| Formula | System | Functional | Wiberg bond order from Cu to the ligand's C | Lowest Wiberg bond order from Cu to water | Highest Wiberg bond order from Cu to water |
|---|---|---|---|---|---|
| aqueous-phase [Cu(CN)(H2O)4]+ | square pyramidal, doublet, ligand bound by 1 C; ligand, in any protonation state: cyanide | ωB97M-V/SMD//B3LYP-D4 with no outer waters | 0.45 | 0.06 | 0.17 |